Na₃AuIn₂ in #227 by r2SCAN meta-GGA -> Au 5d orbital occupancy per atom 9.6, DOS-weighted average of E − EF over occupied Au 5d states -4.76 eV, In 5s orbital occupancy per atom 1.4, DOS-weighted average of E − EF over occupied In 5s states -5.24 eV, In 5p orbital occupancy per atom 2.5, DOS-weighted average of E − EF over occupied In 5p states -2.44 eV
KLiCo2Cl6 in C2/c by r2SCAN+U+rVV10 -> K 3p orbital occupancy per atom 6.0, mean energy of the filled potassium 3p states measured from the valence band edge -11.66 eV, Co 3d orbital occupancy per atom 7.2, mean energy of the filled cobalt 3d states measured from the valence band edge -2.96 eV, Cl 3p orbital occupancy per atom 5.7, mean energy of the filled chlorine 3p states measured from the valence band edge -1.84 eV
Cs₃CmSb₂O₆ in #164 by r2SCAN meta-GGA -> Cs 5p orbital occupancy per atom 5.9, mean energy of the filled cesium 5p states measured from the valence band edge -7.79 eV, Cm 6d orbital occupancy per atom 1.3, centre of the filled Cm 6d band with respect to the valence band maximum -3.33 eV, Cm 5f orbital occupancy per atom 7.1, centre of the filled Cm 5f band with respect to the valence band maximum -1.14 eV
V7Ru5 in Cmmm by r2SCAN meta-GGA -> V 3d orbital occupancy per atom 3.8, DOS-weighted average of E − EF over occupied V 3d states -2.49 eV, Ru 4d orbital occupancy per atom 7.3, DOS-weighted average of E − EF over occupied Ru 4d states -3.59 eV